{"compound": "TaReS2Se2", "space_group": "R3m", "method": "LDA", "remark": "doubtful: it includes the strain energy of another functional's geometry", "heat of formation [eV atom⁻¹]": -0.72}
{"compound": "trigonal PbCdTe2", "space_group": "P3m1", "method": "PBE", "heat of formation [eV atom⁻¹]": -0.33}
{"compound": "tetragonal SnGeSi14", "space_group": "P-42m", "method": "LDA", "heat of formation [eV atom⁻¹]": 0.04}
{"compound": "SnSi5", "space_group": "P3m1", "method": "PBEsol", "heat of formation [eV atom⁻¹]": 0.10}
{"compound": "monoclinic BaNi2GeAs", "space_group": "C2/m", "system": "C2/m order with 44% unlike pairs", "method": "PBEsol", "heat of formation [eV atom⁻¹]": -0.58}
{"compound": "monoclinic InAl3O6", "space_group": "Pm", "method": "PBEsol", "heat of formation [eV atom⁻¹]": -2.53}
{"compound": "orthorhombic TaOS", "space_group": "Cmmm", "method": "vdW-DF-C09", "heat of formation [eV atom⁻¹]": -2.01}
{"compound": "HfTiBr8", "space_group": "P2", "method": "SevenNet-l3i5+D3(BJ) (machine-learned potential)", "heat of formation [eV atom⁻¹]": -1.51}